Calculated properties

According to TASK on r2SCAN geometries, cubic BN (F-43m) with Ge on 3.12% of the N sites (2.7×10²¹ cm⁻³) (periodic array of neutral dopants, at the undoped r2SCAN lattice, site symmetry 3m, no spin-orbit coupling) (remark: not checked against measurements; another form is close in energy, and other methods may prefer it) has a theoretical mean energy of the second-lowest minority-spin Ge p level in the gap (above the valence band edge) of 3.19 eV, a theoretical bottom of the second-lowest minority-spin Ge p level in the gap (above the valence band edge) of 2.89 eV, a theoretical top of the second-lowest minority-spin Ge p level in the gap (above the valence band edge) of 3.44 eV, a filling of the second-lowest minority-spin Ge p level in the gap of 0.0 % and a share on Ge of the second-lowest minority-spin Ge p level in the gap of 37 %.